Calculated properties

* molecular N2 at an interstitial site in a-InGaZnO4 with a reduced density of 5.53 g/cm³, at a void-edge site hosting molecular N2 at q = 0, neither N coordinated to a metal, E_F = E_C, N2 gas reference: HSE06 (remark: a learned potential made the glass; not checked against measurements; without dispersion; one site in one model) formation energy in charge state 0 0.63 eV
* OH-terminated α-cristobalite SiO2(101) bearing 4.9 single Si–OH groups per square nanometer, C atom (in C8H21HfN2O2; bonded to 2 H, N and C; one of 2 alike) of the adsorbed product of the step O-Hf(NEtMe)3* + glycol → O-Hf(NEtMe)2(OCH2CH2OH)* + HNEtMe (earlier: Hf(NEtMe)4 binds at O-H and loses NEtMe as HNEtMe), surface coverage 0.61 nm⁻²: r2SCAN on r2SCAN+rVV10 geometries (remark: the product may have lower forms) Bader effective charge of carbon in the ground state 0.44 e, net Bader charge of the core-ionized carbon atom, core-hole charge included -0.71 e, ΔN_Bader of the adsorbate (core-hole state minus ground state, overestimates charge transfer) 0.07
* bare Ru(0001), ordered monolayer of the phosphonic acid C6H7O3P (R-PO(OH)2 → RPO3* + H2, R = phenyl): rev-vdW-DF2 (remark: not checked against measurements; a small difference, which magnifies errors) reaction energy ΔE_r per molecule inserted into the monolayer (from 3.17 to 3.97 molecules/nm², negative if downhill) -3.1 eV, reaction energy ΔE_r per molecule inserted into the monolayer (from 3.97 to 4.54 molecules/nm², negative if downhill) -1.9 eV
* bare α-Al2O3(0001), ordered monolayer of the carboxylic acid C13H26O2 (R-COOH → RCOO* + H*, R = dodecyl, H* on a surface anion): BEEF-vdW on rev-vdW-DF2 geometries (remark: this kind of calculation missed its lab check) surface coverage that minimizes the energy per molecule (out of 2.56, 3.41 and 5.11) 3.41 molecules/nm²
* SiHCl3 on W(110) with one threefold-hollow O per two surface W atoms in a (2×1) arrangement, 0.88 intact molecules per nm²: r2SCAN+rVV10 (remark: at best metastable, as a reacted form is lower in r2SCAN+rVV10) slab deformation energy 0.00 eV, deformation energy of the adsorbate 0.01 eV, interaction energy of the deformed adsorbate and surface -0.52 eV, nonlocal dispersion contribution to the adsorption energy -0.37 eV, ΔZPVE upon adsorption 0.01 eV, top harmonic vibrational wavenumber of the adsorbate 2324 cm⁻¹
* AlN(0001) with a mixed 3:1 NH2:NH3 termination, one group on every top Al atom, reaction NH2* + BuPO3H2 → O2P(OH)Bu* + NH3 (BuPO3H2 = butylphosphonic acid), surface cell area 1.00 nm²: r2SCAN+rVV10 (remark: the polar slab has an unscreened field) q_Bader of the reacting Al atom at the transition state 2.52 e, q_Bader of the reacting N atom at the transition state -1.25 e, q_Bader of the reacting O atom at the transition state -1.62 e, q_Bader of the reacting H atom at the transition state 0.40 e
* gaseous W(C6H6), name: (benzene)tungsten: binary-encounter-Bethe (BEB) theory on Hartree-Fock orbitals with an ωB97M-V threshold (remark: not checked against measurements; Hartree-Fock's electronic state may differ from DFT's; a ground state's spin is unsure) total electron-impact ionization cross section at 50 eV 19.3 Å², total electron-impact ionization cross section at 70 eV 19.7 Å², total electron-impact ionization cross section at 100 eV 18.7 Å², total electron-impact ionization cross section at 200 eV 14.5 Å², total electron-impact ionization cross section at 500 eV 8.41 Å², total electron-impact ionization cross section at 1000 eV 5.07 Å²
* amorphous HfO2 with 6.7 OH per nm², reaction O-H* + HfI4 → O-HfI3* + HI, 1.19 nm² cell: HSE06-D3(BJ)//r2SCAN+rVV10 (remark: r2SCAN+rVV10 missed its lab check on barriers; one patch of a glass that a learned potential made) activation barrier relative to the adsorbed state 0.82 eV, apparent activation energy relative to the separated reactants -2.61 eV